Formula; Case; Method; Remark; Mean absolute nuclear quadrupole coupling constant C_Q of indium-115 across 22 sites where that atom is indium [MHz]; Minimum magnitude of the ¹¹⁵In quadrupolar coupling constant C_Q over 22 In sites [MHz]; Highest absolute value of C_Q(¹¹⁵In) across 22 sites occupied by indium [MHz]; Spread (1 s.d.) in the absolute value of the nuclear quadrupole coupling constant C_Q of ¹¹⁵In among 22 sites where the atom is indium [MHz]; ¹¹⁵In NMR quadrupolar coupling magnitude abs(C_Q), averaged over the 10 sites with 5 In–O bonds each [MHz]; ¹¹⁵In NMR quadrupolar coupling magnitude abs(C_Q), averaged over the 12 sites with 6 In–O bonds each [MHz]
amorphous In-Ga-Zn oxide (In:Ga:Zn = 4:1:1); metal atom (of those within 4 Å) whose 1s level changes most at interstitial H (charge +1); HSE06 on r2SCAN geometries; "such values missed their lab check, which had only other elements; a learned potential made the glass; some sites aren't minima in HSE06; some sites include a lasting rearrangement of the glass"; 224; 83; 365; 75; 260; 195